Calculated properties

Calculations on O at an interstitial site in a-InGaZnO4 (at a site where it rests at charge 0 as a peroxide ion, with O bonded to In at 2.22 Å, and O bonded to Ga at 1.92 Å, Ga at 2.08 Å, In at 2.39 Å) with DD-PBE0 (remark: a learned potential made the glass; not checked against measurements, and a related check on crystals missed; a single hole may be bound too weakly; one site in one model; includes a lasting rearrangement of the glass) yield a transition level below conduction band (0/-1) of 1.49 eV, a transition level below conduction band (-1/-2) of 1.74 eV, a transition level above valence band (0/-1) of 2.11 eV and a transition level above valence band (-1/-2) of 1.86 eV.
With HSE06 (relaxed in HSE06), we obtain for substitutional N at the O site in amorphous Ga2O3 (at the position of a host O atom formerly bound to Ga (1.83 Å), Ga (1.93 Å) and Ga (1.95 Å)) (remark: a learned potential made the glass; not checked against measurements, and a related check on crystals missed; the RPA puts such levels lower in energy; one site in one model) a transition level below conduction band (+1/-1) of 1.64 eV.
With DD-PBE0, we obtain for F on O's site in amorphous In-Ga-Zn oxide (In:Ga:Zn = 2:1:2) (at an O site originally bonded to Ga at 1.82 Å, Ga at 1.85 Å, Zn at 1.98 Å) (remark: a learned potential made the glass; not checked against measurements; one site in one model; includes a lasting rearrangement of the glass) a transition level below conduction band (+1/-1) of -0.54 eV.
Calculations on a-InGaZnO (In:Ga:Zn = 3:1:1) with one O atom replaced by N (3-fold O site, pre-defect distances 1.91/1.94 Å to Zn and 2.10 Å to In) with HSE06 (remark: a learned potential made the glass; not checked against measurements, and a related check on crystals missed; the RPA puts such levels lower in energy; one site in one model; may include the glass's own relaxation; includes a lasting rearrangement of the glass) yield a transition level below conduction band (+1/-1) of 0.55 eV.
Calculations on oxygen interstitial (O_i) in amorphous In-Ga oxide with In:Ga = 3:1 (site-averaged) with HISS (remark: a learned potential made the glass; not checked against measurements, and a related check on crystals missed) yield a transition level below conduction band (0/-2) of 1.05 eV and a transition level above valence band (0/-2) of 2.16 eV.
With dielectric-dependent range-separated hybrid r2SCAN, we obtain for I on N's site in free-standing monolayer h-BN (remark: the conduction band edge is a weakly bound state; such values missed their lab check) a transition level below conduction band (+2/+1) of 7.15 eV, a transition level below conduction band (+1/0) of 6.20 eV and a transition level below conduction band (0/-1) of 1.22 eV.
Calculations on O interstitial in 1:2:1 (In:Ga:Zn) amorphous In-Ga-Zn oxide (settles as a peroxide anion when the defect charge is 0, O coordination 1.97 Å (Ga) and 2.06 Å (Zn), partner O coordination 2.15 and 2.16 Å (both In)) with r2SCAN (remark: a learned potential made the glass; not checked against measurements, and a related check on crystals missed; a single hole may be bound too weakly; one site in one model) yield a transition level below conduction band (0/-1) of 0.17 eV, a transition level below conduction band (-1/-2) of 1.14 eV, a transition level above valence band (0/-1) of 1.46 eV and a transition level above valence band (-1/-2) of 0.49 eV.
With HISS, we obtain for a +2 charged peroxide defect (self-trapped holes) in amorphous indium gallium zinc oxide (In:Ga:Zn = 1:1:2) (on atoms up to a few Å from a valence-band-edge O atom initially bound to Zn (1.83 Å), Zn (1.91 Å) and Zn (1.92 Å)) (remark: a learned potential made the glass; not checked against measurements, and a related check on crystals missed; one site in one model) a transition level below conduction band (+2/0) of 2.41 eV and a transition level above valence band (+2/0) of 1.01 eV.